We ran vdW-DF-cx on a (001)-oriented surface of nickel tin antimonide Ni3Sn2Sb2 [C2/m] (5.1 Å thick film) and found that its electronic density of states near the Fermi level (within about 0.2 eV) is 0.574 states/eV per atom.
When the P_Se defect in Mg3S2Se [P-3m1] (1 out of 4) is calculated with DFT-LDA, the ΔE_sub is 2.29 eV.
When TiSiN2O [Cc] is calculated with GGA-PBEsol (remark: doubtful), the average electron effective mass is 3.87 m0.
We ran GGA-PBEsol on the Ta_Cu^{0} defect in intermetallic Ta2CuAl [Pmmm] (32 atoms per supercell) and found that its electronic density of states near the Fermi level (within about 0.4 eV) is 0.572 states/eV per atom.
We ran r²SCAN on intermetallic FeCoNi(100) surface [I4mm] (4.9 Å thick film) and found that its total magnetic moment per atom is 1.84 μB per atom.
When tetragonal scheelite VBiO4(001) surface (5.8 Å thick film) is calculated with r²SCAN, the VBM depth below vacuum is 7.57 eV.
When a two-dimensional structure of alpha-As2Te3 [C2/m] (2-layer) is calculated with r2SCAN+D3(BJ), the directionally averaged hole effective mass (harmonic mean) is 0.236 m0.
When intermetallic Ru2CoCu [Pmmm] is calculated with SevenNet-l3i5 (machine-learned potential), the volume per atom is 12.6 Å³ per atom.
When La2OS2(010) surface [Pnma] (4.1 Å thick film) is calculated with GGA-PBEsol, the electron affinity (EA) is 2.58 eV.
When face-centered cubic Ir(001) surface (3.8 Å thick film) is calculated with GGA-PBE, the electron work function is 5.74 eV. As measured, it has a work function of 5.67 eV (fcc, single crystal, (001) face).
We ran PBE+D3(BJ) on the titanium tin selenide TiSnSe4 [P2/m] and found that its volume per atom is 23.3 Å³ per atom.
When intermetallic Ru5Ni [Pmn21] is calculated with GGA-PBE, the ΔEf is 0.07 eV atom⁻¹.
When Nb substituting for Ti (next to 6 Al and 8 Ti) in Ti4MoAl3 [Cm] (under -3% of biaxial strain in the (100) plane (on the ordered crystal's own axes), 6.25% Nb) is calculated with GGA-PBEsol, the electronic density of states near the Fermi level (within about 0.4 eV) is 0.907 states/eV per atom.
When the Si_Ge defect in a sheet of Sb2Ge3O9 (1 out of 6) is calculated with WC, the VBM depth below vacuum is 6.39 eV.
We ran SevenNet-l3i5 (machine-learned potential) on the yttrium scandium gallium nitride YScGa2N4 [P2/m] and found that its volume per atom is 11.5 Å³ per atom.
We ran r²SCAN on the H_i^{0} defect in beta-MoTe2 (in the molybdenum-rich limit, using a cell of 24 atoms) (remark: doubtful: it includes the strain energy of another functional's geometry) and found that its E_form is 0.66 eV.
When the hafnium tantalum tungsten carbide Hf3TaWC5 [Imm2] is calculated with RPBE (remark: doubtful: it includes the strain energy of another functional's geometry), the mixing energy relative to Ta4WC5 and Hf4WC5 in the Immm structure is -8.249 meV/atom.
When ordered In0.75Ga0.25Te [I-42m] is calculated with r²SCAN, the volume per atom is 32.2 Å³ per atom.
We ran GGA-PBE on the strontium ruthenium tin oxide Sr2RuSnO6 [I4/m] and found that its total magnetic moment per atom is 0.20 μB per atom.
We ran HSE06@PBE on Cs2SiF6(110) surface [Fm-3m] (12.5 Å thick film) and found that its calculated electronic band gap is 8.47 eV.
When fcc Pd(001) surface (3.9 Å thick film) is calculated with BLYP, the calculated electronic band gap is 0.00 eV. Experiment gives bulk Pd (Fm-3m) a band gap of 0 eV (a metal, no gap).
We ran GGA-PBE on the magnesium fluoride MgF2 [Imma] and found that its unit cell dimension a is 3.905 Å, its b is 6.390 Å and its c-axis lattice parameter is 8.957 Å.
When BiSb3SSe5 [Cm] is calculated with PBE+D3(BJ), the directionally averaged hole effective mass (harmonic mean) is 0.341 m0.
When a (001)-oriented surface of magnesium zinc oxide Mg2ZnO3 [I4/mmm] (6.3 Å thick film) is calculated with GGA-PBE (remark: doubtful: it includes the strain energy of another functional's geometry), the E_surf is 0.81 J/m^2.